Computed values

Within r2SCAN, intermetallic Zr3Tc (Immm) is found to have an absorption cross section per unit volume of a small sphere in water from 400 to 700 nm of 10 μm²/μm³ and an absorption cross section per unit volume of a small sphere in water from 700 to 1350 nm of 4.9 μm²/μm³.

Y2PtSi3 (Imm2) was studied in r2SCAN, where its absorption cross section per unit volume of a small sphere in water from 400 to 700 nm equals 15 μm²/μm³ and its absorption cross section per unit volume of a small sphere in water from 700 to 1350 nm equals 6.1 μm²/μm³.